Computed values

Crystal  Space group  Case  Theory  Result
trigonal GeSi5C6  P3m1  fixed SnSi5C6 cell  GFN1-xTB (tight binding)  calculated electronic band gap 2.23 eV
cubic AlB3N4  P-43m  uniaxial strain ε = -3% along [111]  PET-OMAD-S (machine-learned potential)  elastic strain energy 13.47 meV atom⁻¹; axial stress under uniaxial loading (tensile positive) -20.54 GPa
MgHg2O3  Immm  -  DFT-PBEsol  Debye temperature from elastic constants 170.5 K
ZrTe2S6  C2/m  -1% biaxial strain in the (001) plane  r2SCAN+D3(BJ)  V/N 24.0 Å³ per atom